Calculated properties

NaErS2 (R-3m) by DFT-r2SCAN → mean electronic permittivity 4.80, mean static permittivity 12.6, mean polar phonon 38 meV, mean phonon 22 meV
Li4TaN3 (Ibca) by DFT-r2SCAN → rms displacement along one axis at 298 K (Li) 0.104 Å, rms displacement along one axis at 298 K (Ta) 0.058 Å, rms displacement along one axis at 298 K (N) 0.076 Å
SrGe4O9 (P321) by DFT-r2SCAN → highest mode slope 3.3 cm-1/GPa, highest mode Gruneisen parameter 0.36, least Gruneisen parameter of modes from 50 cm-1 -0.8, bulk modulus 99 GPa
AlB2-type CrB2 (P6/mmm) by DFT-r2SCAN → compliances at 0 K (S11 + S12) 1.48 1/TPa, compliances at 0 K (S13) -0.24 1/TPa, compliances at 0 K (S33) 2.65 1/TPa